Simulation summary

Compound; Symmetry; Case; Method; Remark; Result
Sb2TeS2; R3m; electrons as charge carriers; HSE06 with spin–orbit coupling; -; "peak thermoelectric power factor per relaxation time at 300 K 5.4 ×10¹⁰ W/(m K² s); peak thermoelectric power factor per relaxation time at 600 K 24 ×10¹⁰ W/(m K² s); peak thermoelectric power factor per relaxation time at 900 K 50 ×10¹⁰ W/(m K² s)"
RuGa2; Fddd; holes; r2SCAN with spin–orbit coupling; The undoped crystal's own electrons and holes change the coefficient by 10 μV/K or more up to 10¹⁹ per cm³ at 600 K and up to 10¹⁹ at 900 K, and the second set's often at heavier doping and lower temperature too. Those values hang on the gap, and on giving electrons and holes the same relaxation time. HSE06 gives these bands a gap of 0.59 eV; "peak thermoelectric power factor per relaxation time at 300 K 3.5 ×10¹⁰ W/(m K² s); peak thermoelectric power factor per relaxation time at 600 K 16 ×10¹⁰ W/(m K² s); peak thermoelectric power factor per relaxation time at 900 K 47 ×10¹⁰ W/(m K² s)"
Cd2TeS; P-4m2; electrons; r2SCAN with spin–orbit coupling; -; "peak thermoelectric power factor per relaxation time at 300 K 1.3 ×10¹⁰ W/(m K² s); peak thermoelectric power factor per relaxation time at 600 K 3.6 ×10¹⁰ W/(m K² s); peak thermoelectric power factor per relaxation time at 900 K 6.6 ×10¹⁰ W/(m K² s)"
β-CuSCN; P63mc; positive charge carriers (holes); r2SCAN with spin–orbit coupling; -; "peak thermoelectric power factor per relaxation time at 300 K 8.4 ×10¹⁰ W/(m K² s); peak thermoelectric power factor per relaxation time at 600 K 24 ×10¹⁰ W/(m K² s); peak thermoelectric power factor per relaxation time at 900 K 40 ×10¹⁰ W/(m K² s)"
CuS2F; C2221; positive charge carriers (holes); HSE06 with spin–orbit coupling; -; "peak thermoelectric power factor per relaxation time at 300 K 0.20 ×10¹⁰ W/(m K² s); peak thermoelectric power factor per relaxation time at 600 K 0.67 ×10¹⁰ W/(m K² s); peak thermoelectric power factor per relaxation time at 900 K 1.1 ×10¹⁰ W/(m K² s)"
Y3NbO7; C2221; electrons as charge carriers; HSE06 with spin–orbit coupling; -; "peak thermoelectric power factor per relaxation time at 300 K 9.0 ×10¹⁰ W/(m K² s); peak thermoelectric power factor per relaxation time at 600 K 21 ×10¹⁰ W/(m K² s); peak thermoelectric power factor per relaxation time at 900 K 28 ×10¹⁰ W/(m K² s)"
Rh2UO6; P42/mnm; electrons as charge carriers; HSE06 with spin–orbit coupling; The electrons are so heavy that they may hop rather than move in bands, which the calculation assumes; "peak thermoelectric power factor per relaxation time at 300 K 11 ×10¹⁰ W/(m K² s); peak thermoelectric power factor per relaxation time at 600 K 9.2 ×10¹⁰ W/(m K² s); peak thermoelectric power factor per relaxation time at 900 K 8.8 ×10¹⁰ W/(m K² s)"
KC3O5N4H; P-1; positive charge carriers (holes); HSE06 with spin–orbit coupling; The holes are so heavy that they may hop rather than move in bands, which the calculation assumes; "peak thermoelectric power factor per relaxation time at 300 K 1.6 ×10¹⁰ W/(m K² s); peak thermoelectric power factor per relaxation time at 600 K 1.8 ×10¹⁰ W/(m K² s); peak thermoelectric power factor per relaxation time at 900 K 1.5 ×10¹⁰ W/(m K² s)"
NaLa(SO4)2; P-1; positive charge carriers (holes); HSE06 with spin–orbit coupling; The holes are so heavy that they may hop rather than move in bands, which the calculation assumes; "peak thermoelectric power factor per relaxation time at 300 K 8.0 ×10¹⁰ W/(m K² s); peak thermoelectric power factor per relaxation time at 600 K 8.9 ×10¹⁰ W/(m K² s); peak thermoelectric power factor per relaxation time at 900 K 8.7 ×10¹⁰ W/(m K² s)"
CaZrN2; R-3m; electrons as charge carriers; HSE06 with spin–orbit coupling; -; "peak thermoelectric power factor per relaxation time at 300 K 10 ×10¹⁰ W/(m K² s); peak thermoelectric power factor per relaxation time at 600 K 28 ×10¹⁰ W/(m K² s); peak thermoelectric power factor per relaxation time at 900 K 50 ×10¹⁰ W/(m K² s)"
Y(CN2)F; P21/m; electrons as charge carriers; HSE06 with spin–orbit coupling; -; "peak thermoelectric power factor per relaxation time at 300 K 5.7 ×10¹⁰ W/(m K² s); peak thermoelectric power factor per relaxation time at 600 K 15 ×10¹⁰ W/(m K² s); peak thermoelectric power factor per relaxation time at 900 K 24 ×10¹⁰ W/(m K² s)"
AuInO2; R-3m; electrons as charge carriers; r2SCAN with spin–orbit coupling; The undoped crystal's own electrons and holes change the coefficient by 10 μV/K or more up to 10¹⁸ per cm³ at 300 K, up to 10¹⁹ at 600 K and up to 10²⁰ at 900 K, and the second set's often at heavier doping and lower temperature too. Those values, of which some even have their sign reversed, hang on the gap, and on giving electrons and holes the same relaxation time. r2SCAN usually makes a gap too narrow. HSE06 gives these bands a gap of 0.95 eV; (S²σ/τ)_max at T = 900 K subject to abs(S) ≥ 100 μV/K 12 ×10¹⁰ W/(m K² s)
ZnGa2SiAs4; I-42m; electrons as charge carriers; r2SCAN with spin–orbit coupling; -; "(S²σ/τ)_max at T = 300 K subject to abs(S) ≥ 100 μV/K 4.8 ×10¹⁰ W/(m K² s); (S²σ/τ)_max at T = 600 K subject to abs(S) ≥ 100 μV/K 42 ×10¹⁰ W/(m K² s)"
CdTe; P6422; electrons as charge carriers; r2SCAN with spin–orbit coupling; The undoped crystal's own electrons and holes change the coefficient by 10 μV/K or more up to 10¹⁸ per cm³ at 900 K, and the second set's often at heavier doping and lower temperature too. Those values hang on the gap, and on giving electrons and holes the same relaxation time. r2SCAN usually makes a gap too narrow. HSE06 gives these bands a gap of 0.81 eV; (S²σ/τ)_max at T = 900 K subject to abs(S) ≥ 100 μV/K 5.2 ×10¹⁰ W/(m K² s)
iron pyrite (FeS2); -; positive charge carriers (holes); r2SCAN with spin–orbit coupling; "The undoped crystal's own electrons and holes change the coefficient by 10 μV/K or more up to 10¹⁸ per cm³ at 600 K and up to 10²⁰ at 900 K, and the second set's often at heavier doping and lower temperature too. Those values, of which some even have their sign reversed, hang on the gap, and on giving electrons and holes the same relaxation time. r2SCAN usually makes a gap too narrow; The holes are so heavy that they may hop rather than move in bands, which the calculation assumes"; "peak thermoelectric power factor per relaxation time at 300 K 24 ×10¹⁰ W/(m K² s); peak thermoelectric power factor per relaxation time at 600 K 31 ×10¹⁰ W/(m K² s); peak thermoelectric power factor per relaxation time at 900 K 30 ×10¹⁰ W/(m K² s)"
Zn2Sn2Sb3P; C2; electrons; r2SCAN with spin–orbit coupling; The undoped crystal's own electrons and holes change the coefficient by 10 μV/K or more up to 10¹⁹ per cm³ at 600 K and up to 10¹⁹ at 900 K, and the second set's often at heavier doping and lower temperature too. Those values hang on the gap, and on giving electrons and holes the same relaxation time. r2SCAN usually makes a gap too narrow. HSE06 gives these bands a gap of 0.55 eV; "(S²σ/τ)_max at T = 300 K subject to abs(S) ≥ 100 μV/K 4.4 ×10¹⁰ W/(m K² s); (S²σ/τ)_max at T = 600 K subject to abs(S) ≥ 100 μV/K 23 ×10¹⁰ W/(m K² s)"